Computed values

mBEEF run on Ta2Ru3Pd3 in Pmmm, In substituting for Pd (next to 2 Pd, 6 Ru and 4 Ta), 1 in 12 finished: electronic DOS in a window of about ±0.4 eV centered on the Fermi energy = 0.605 states/eV per atom
PBEsol run on Ba₂Sr₃Ga₅Sn in P-6m2, In_Sn, substituted fraction x = 1/4 (remark: doubtful) finished: electronic DOS in a window of about ±0.4 eV centered on the Fermi energy = 0.421 states/eV per atom
rSCAN run on Hf₃Zr₃CoAl₂ in P-62m finished: electronic DOS in a window of about ±0.4 eV centered on the Fermi energy = 0.916 states/eV per atom
SCAN+rVV10 run on MgHf₅Ir₆ in C2/m finished: electronic DOS in a window of about ±0.4 eV centered on the Fermi energy = 0.473 states/eV per atom